Calculated properties

With r2SCAN+rVV10, we obtain for OH on P's site in free-standing monolayer phosphorene (remark: not checked against measurements) a formation energy when neutral (from O2 gas, H2 gas and black P) of -1.58 eV and a formation energy when neutral (with P from the monolayer itself and the rest from the elements) of -1.49 eV.
Calculations on a stack of Al2SiO5 on GaN(0001) (IF1, GaN(0001) Ga-face/Al2SiO5) with TASK (remark: one small model of the interface; the same calculation in HSE06 missed its lab check) yield a VBM difference, GaN minus amorphous Al2SiO5 of 0.62 eV and an E_CBM(a-Al2SiO5) − E_CBM(GaN) of 2.79 eV.
With r2SCAN ΔSCF on r2SCAN+rVV10 geometries, we obtain for a surface Ni atom (bonded to 5 Si, and to In of the adsorbate; 0.1 Å below the adsorbate-free surface's top heavy atom) beside intact adsorbed InMe3 on clean NiSi(010) surface (indexed in Pnma with b as the shortest axis) (adsorbed at an areal density of 0.89/nm²) (remark: its lab check passed, but had no case like this; the thin slab distorts; the surface is metastable, as it has a lower form; partly dissociated, with a bond stretched by over 18%; at best metastable, as a reacted form is lower) a Ni 2p3/2 binding energy shift relative to the substrate peak of -0.57 eV, an initial-state component of the Ni 2p3/2 binding energy shift with respect to the substrate line of -0.58 eV and a final-state contribution to the Ni 2p3/2 core-level shift relative to the substrate peak of 0.01 eV.
With RPBE//PBE0-D3(BJ), we obtain for the gas-phase reaction Ni(CH2CHCH2)2 → Ni + CH2CHCH2CH2CHCH2 (remark: the same calculation in ωB97M-V missed its lab check on main-group barriers; the saddle lies below the separated products; the products need a change of spin) an activation enthalpy ΔH‡ at 298 K, one step of 123.0 kJ mol⁻¹.
With RPBE//r2SCAN+rVV10, we obtain for the etch step (*O)3Si(OH) + HF(g) → (*O)3SiF + H2O(g) (HF replacing OH, with a neighbouring group of the surface as the proton's relay) on α-quartz SiO2(10-10) with 7.6 vicinal silanols per nm² (simulation box with 1.31 nm² in-plane area) (remark: not checked against measurements) an E_ads of the reactant (negative if bound) of -0.32 eV, a reaction energy from separated reactants to separated products of -0.04 eV, a ΔE (separated reactants → adsorbed products) of -0.03 eV and a desorption energy E_des of the volatile product of -0.01 eV.
Calculations on the first transition state in the aqueous cleavage of the Si-H bond of Si(OH)-H on an edge of a ten-atom cage cut from silicon and capped with H, as on a (100) face (a cluster model of silicon) by water (3 further explicit waters, in pure water, associative path; at this point: Si-O forms and 2 H transfers) with B3LYP-D4/C-PCM yield a Si–H_LG distance (LG: leaving group) of 1.499 Å, a magnitude of the imaginary wavenumber of 590 1/cm, a forming Si–O bond distance of 1.818 Å and a ∠(incoming group···central atom–leaving group) of 90 degrees.
Calculations on zinc blende Al0.75Sc0.25N with Zn on 2.08% of the cation sites and Si on 2.08% of the cation sites (stress-free, one quasi-random Al34Sc12SiZnN48 cell) with r2SCAN+rVV10 (remark: not checked against measurements) yield an energy relative to the wurtzite-type (B4) structure of 97.9 meV per formula unit.
Calculations on Sn3/H-Si(111), with one H on every top Si atom (most stable structure located, not reacted with the substrate) with r2SCAN+rVV10 (remark: this method missed its lab check; rests on an intact structure that is metastable against reacting with the surface) yield an energy gain per atom on clustering of isolated adatoms (positive if clustering is favorable) of 1.27 eV, a detachment energy of one atom to an isolated adatom of 2.24 eV and a per-atom atomization energy of the supported cluster, to free atoms and the bare surface of 2.07 eV.
Calculations on CH3CH(CH2)CH3 ligand loss, Al(CH3CH(CH2)CH3)F2* → AlF2* + CH3CH(CH2)CH3*, on the Al/Ni-terminated (110) face of NiAl with rev-vdW-DF2 (remark: this method puts whole depositions too far uphill) yield a surface reaction energy ΔE, each adsorbate in its own cell of 0.67 eV.
With r²SCAN, we obtain for the oxygen monovacancy in the near-interface region of HfO2/SiO2 on (001) Si0.75Ge0.25 under Si-matched in-plane strain (0.7 Å into the amorphous SiO2 from interface 1, the upper (001) face of Si0.75Ge0.25 against SiO2, total charge 0, reaction: Si-Si + H2 → Si-H + H-Si) (remark: one path at one site in one model; the reactants have a lower arrangement; not checked against measurements) a forward reaction barrier of 1.12 eV and an energy of the final state relative to the initial state of -1.23 eV.
With LDA, we obtain for monoclinic P21/c HfO2 with 6.25% cation-site Al doping and 1.56% of O sites vacant for charge compensation (zero pressure, one Hf30Al2O63 SQS) a mean strain-clamped static permittivity, electronic plus ionic of 17.2, a lowest principal static dielectric constant at constant strain of 14.4, an intermediate principal static dielectric constant at constant strain of 17.7 and an ε_max^S (static, largest principal value) of 19.4.
With LAK on r2SCAN geometries, we obtain for an O atom (bonded to 1 In and 2 Ga; 2.40 Å from the defect) at interstitial H (charge -1; as a hydroxyl; nearest metals Ga at 2.4 Å, Ga at 2.4 Å, Ga at 2.5 Å, In at 2.7 Å and In at 2.9 Å) in a-In–Ga–Zn–O with cation ratio In:Ga:Zn = 1:4:1 (remark: such values missed their lab check; a learned potential made the glass; metals trap two of the electrons, and in HSE06 such forms are almost never as stable as charge +1; includes a lasting rearrangement of the glass) a ¹⁷O QCC (C_Q) of 5.59 MHz.